First-principles data

Heusler Pd2HfAl (Fm-3m), r2SCAN structure by HSE06 + Boltzmann transport with a constant mean free path (remark: not checked against measurements; the lattice has imaginary phonons at 295 K in one or more functionals) → three-axis average of the transverse orbital MR at a field-mean free path product of 100 T nm 1.4 %, three-axis average of the transverse orbital MR at a field-mean free path product of 1000 T nm 41 %, orbital contribution to the longitudinal magnetoresistance at Bλ = 100 T nm, averaged over x, y and z 0.78 %, orbital contribution to the longitudinal magnetoresistance at Bλ = 1000 T nm, averaged over x, y and z 12 %
clean RuAl(110), Cl atom (bonded to W, and to Ru of the surface; one of 4 alike) of intact adsorbed WCl5, θ = 1.00 nm⁻² by r2SCAN on r2SCAN+rVV10 geometries (remark: at best metastable, as a reacted form is lower) → ground-state QTAIM charge of Cl -0.50 e
NbSi2 (P6222), 0.2 at.% excess Si by r2SCAN + dilute-defect thermodynamics (remark: this method missed its lab check on diffusion in compounds) → effective activation energy for Si-vacancy-mediated diffusion in the basal plane at 300 °C (formation + migration) 3.99 eV, in-plane (basal) effective diffusion activation energy for interstitial Si at 300 °C, sum of formation and migration energies 2.64 eV
Ti(0001) with adsorbed N2 and no other surface species or termination layer, coverage 0.84 × 10¹⁴ cm⁻², molecular state by r2SCAN+rVV10 (remark: the slab's magnetism is unchecked; the slab's magnetism is probably much exaggerated; some Bader basins are ill defined) → total Bader charge summed over the adsorbate atoms, net of nuclear charge -2.00 e
gaseous CoH2⁺, triplet, rearranged, cation of: cobalt dihydride by ωB97X-D3(BJ) → ZPE 0.393 eV
interstitial O2 molecule in a-InGaZnO of composition In:Ga:Zn = 1:3:2, site beside a cavity, triplet O2 when q = 0, no metal–O bond at either end by HISS (remark: a learned potential made the glass; not checked against measurements, and a related check on crystals missed; one site in one model) → effective electron correlation energy (U) 0.10 eV
pentatitanium trisilicide (Ti5Si3) (P63/mcm), silver interstitial migration by PBEsol on r2SCAN geometries (remark: not checked against measurements) → activation energy for migration in the [001] direction 0.29 eV, 3D migration barrier 3.32 eV, formation energy of the highest transition state for Ag migration, referenced to bulk Ag 2.55 eV, energy of the true interstitial relative to the lowest-energy configuration, in which it occupies a host site 0.20 eV, interstitial migration energy Em along a path that never takes a substitutional site 0.09 eV
alpha-quartz SiO2 (P3221), P on Si's site, net spin 1 μB at charge 0 and 0 μB at charge -1, in a metastable form at charge -1 by hybrid DFT (HSE06) (remark: one charge is never the lowest (negative U); such values missed their lab check) → reorganisation energy λ for q = 0, starting at the q = -1 equilibrium geometry 1.98 eV, Huang–Rhys S of the final charge state 0 after a vertical transition at the geometry of charge state -1 38, effective mode energy in charge state 0, one-dimensional 0/-1 configuration coordinate 46 meV, reorganisation energy λ for q = -1, starting at the q = 0 equilibrium geometry 2.10 eV, Huang–Rhys S of the final charge state -1 after a vertical transition at the geometry of charge state 0 40, effective mode energy in charge state -1, one-dimensional 0/-1 configuration coordinate 47 meV
the reaction CH2CN* → CHCN* + H* on Ni(111) by harmonic transition-state theory on optB88-vdW//rev-vdW-DF2 (remark: the same calculation in rev-vdW-DF2 missed its lab check on barriers) → log10 k_fwd (s⁻¹) at 200 °C 4.1, log10 k_fwd (s⁻¹) at 300 °C 5.6, log10 k_fwd (s⁻¹) at 400 °C 6.7, common logarithm of the rate constant of the back reaction in s⁻¹ per site, at 300 °C and unit coverages 6.6
amorphous Al2O3 with 7.2 OH groups/nm², F atom (in a molecule with no bond to the surface; bonded to H; accepting 2 H bonds from O, donating an H bond to O) of intact adsorbed HF, θ = 0.90 nm⁻² by r2SCAN+rVV10 (remark: one small patch, and a learned potential made the glass; the surface is metastable, as it has a lower form; at best metastable, as a reacted form is lower) → d(F–H) 1.05 Å, smallest hydrogen–acceptor separation in hydrogen bonds donated to this atom by oxygen 1.68 Å, donated H-bond length (H···O) 1.33 Å, height along the surface normal, measured from the adsorbate-free slab's topmost heavy atom 0.3 Å
CH3NCH on the (0001) surface of ruthenium by rev-vdW-DF2 → q_Bader(ads) -0.46 e, ΔWF on adsorption, 1.02 nm² per adsorbate -0.73 eV, wavenumber of the stiffest harmonic adsorbate mode 3008 cm^-1
CH3CHNH on the (111) surface of rhodium by detailed balance with unit sticking on optB88-vdW//rev-vdW-DF2 (remark: the same calculation in rev-vdW-DF2 missed its lab check on binding energies) → log10 k_des(200 °C) in s⁻¹ 1.7, log10 k_des(300 °C) in s⁻¹ 4.6, log10 k_des(400 °C) in s⁻¹ 6.5